First-principles data

1. Au₂Fe (I4/mmm): r2SCAN NN Fe–Au separation 2.73 angstrom
2. NpCu₂Li₂S₄ (C2/m): r2SCAN NN Cu–S separation 2.29 angstrom, NN Li–S separation 2.56 angstrom, NN Np–S separation 2.69 angstrom
3. NpAg₃Cl₇ (Cm): r²SCAN+rVV10 NN Ag–Cl separation 2.51 angstrom, NN Np–Cl separation 2.60 angstrom
4. Pd₂YSi (Pnma): r2SCAN NN Pd–Si separation 2.48 angstrom, NN Y–Pd separation 2.96 angstrom
5. Ga₄Co₅Y₂ (Fmmm): r2SCAN NN Co–Ga separation 2.33 angstrom, NN Y–Ga separation 3.02 angstrom
6. AuCs₃F₂ (Pmc2₁): r²SCAN+rVV10 NN Cs–F separation 2.84 angstrom, NN Cs–Au separation 3.58 angstrom
7. Y3Ir2 (R-3): r2SCAN NN Y–Ir separation 2.81 angstrom
8. WDyO₄Br (P-1): r2SCAN NN W–O separation 1.76 angstrom, NN Dy–O separation 2.24 angstrom, NN Dy–Br separation 2.89 angstrom
9. Cr₃Mn₂Co₃O₁₆ (Cm): r²SCAN+U NN Cr–O separation 1.81 angstrom, NN Co–O separation 1.84 angstrom, NN Mn–O separation 1.87 angstrom
10. Ni₂CeLaGe₄ (Amm2): r2SCAN NN Ni–Ge separation 2.32 angstrom, NN Ce–Ge separation 3.14 angstrom, NN La–Ge separation 3.19 angstrom
11. Sc(SO4)Cl (P4/nmm): r2SCAN NN S–O separation 1.47 angstrom, NN Sc–O separation 2.07 angstrom, NN Sc–Cl separation 2.45 angstrom
12. Sn₃Te₂S (Immm): r²SCAN+rVV10 NN Sn–S separation 2.91 angstrom, NN Sn–Te separation 3.11 angstrom